Simulation summary

ωB97M-V//r2SCAN+rVV10 gives the reaction O-H* + MoO2Cl2 → O-MoO2Cl* + HCl on a-HfO₂ with a surface OH coverage of 6.7 per nm² (cell footprint 1.19 nm²) (remark: r2SCAN+rVV10 missed its lab check on barriers; a lower path may exist; one patch of a glass that a learned potential made) an activation energy from the adsorbed state of 0.77 eV and an energy of the transition state with respect to the separated reactants of -1.09 eV.

PBE0-D3(BJ)//ωB97X-D3(BJ) gives dissociative electron capture by InF(OH)₂ in the gas phase giving InF(OH) + OH⁻ (remark: not checked against measurements) a thermodynamic threshold (T = 0 K) of 1.73 eV.

RPBE on r2SCAN+rVV10 geometries predicts that single Cs atom on suspended h-BN monolayer with a tetravacancy centred on one N whose 6 edge atoms are substituted by O (remark: the same calculation in r2SCAN+rVV10 missed its lab check) has an Eb at the lowest-energy site, relative to the free atom (positive = bound) of 0.26 eV, a transition-state energy for penetration relative to the free atom of 1.80 eV, a lowest-energy-site energy with respect to an adatom on the pristine monolayer of -0.35 eV and an energy of the penetration transition state referenced to the adatom on the pristine sheet of 1.70 eV.

r2SCAN + Boltzmann transport with a constant mean free path gives monoclinic Ni7 Zr2 [C2/m, no. 12] (relaxed using the r2SCAN functional, a the shortest axis and b the longest) (remark: this method missed its lab check; the bands' parts of the mean Hall coefficient nearly cancel, so unequal scattering could change even its sign) an ordinary ⟨RH⟩ (295 K, B → 0, orientation average) of 1.12 ×10⁻¹⁰ m³/C.

LAK gives Ti_Zr in the TiN(001)/m-ZrO₂(010)/TiN(001) stack with 5.5 excess O per nm² (site in the monoclinic-phase ZrO₂ film with 7 O bonds, 3.1 Å from the electrode's outermost plane at interface 1, 9.2×10¹³ cm⁻²) (remark: one site in one model; another form of the defect shifts it differently; only its sign was checked against measurements) a ΔSBH for electrons (positive = increase in effective work function) of -0.05 eV.

HSE06 (partly with r2SCAN force constants) + T-matrix and Boltzmann transport predicts that a tin-for-silicon substitution in zinc-blende GeSi (ordered host, 1×10²⁰ defects per cm³ in charge state 0) (remark: the same calculation in r2SCAN missed its lab check; the real, disordered material conducts heat much less well) has a lattice thermal conductivity at 300 K with defect scattering from the mass difference only of 61.5 W/mK and a LTC at 300 K with the defect modelled solely by changes in interatomic force constants of 107 W/mK.

HISS predicts that a nitrogen self-interstitial in hexagonal gallium nitride (total magnetization (μB): 1 for q = 0, 0 for q = -1) (remark: such barriers missed their lab check, and real ones can be far lower) has an electron capture barrier Eb (classical, CCD, initial charge state q = 0) of 0.02 eV, a Marcus barrier for conduction-band electron capture by the 0 charge state of 0.02 eV, a classical barrier to hole trapping by the defect in charge state -1, from configuration-coordinate curves of 1.78 eV and a Marcus barrier height for hole trapping at the defect with charge -1 of 1.60 eV.

HSE06-D3(BJ)//r2SCAN+rVV10 with a ωB97M-V cluster correction predicts that the etch step (*O)2TiF2 + HF(g) → (*O)TiF3 + *OH (HF breaking the Ti-O back bond; once the site has reacted with 1 HF; Ti in place of the reacting Si atom; the site also has a dative bond to *OH) on (101)-oriented α-cristobalite SiO₂ with 4.9 single surface silanol groups per square nanometer (computational cell spanning 1.63 nm² in the surface plane) (remark: r2SCAN+rVV10 missed its lab check on barriers) has an activation barrier relative to the adsorbed reactants of 0.64 eV, an energy of the transition state with respect to the infinitely separated reactants of -0.03 eV and a reverse activation energy from an intermediate of 0.42 eV.